## Ta$_3$AgAu (I4mm)
hybrid DFT (HSE06) results
D(E) averaged from about 0.4 eV below to about 0.4 eV above E$_F$: 0.466 states/eV per atom
highest phonon frequency at q = 0 for the cell used in the calculation: 185.3 cm^-1
ΔE$_{mix}$ vs. I4/mmm Ta$_3$Au$_2$ and I4/mmm Ta$_3$Ag$_2$: -3.800 meV per atom

## RuO$_4$ (C2/c), under 3 GPa pressure
HSE06+D3 results
remark: without LO-TO splitting
highest phonon wavenumber at q = 0 (without LO–TO splitting): 1043 cm^-1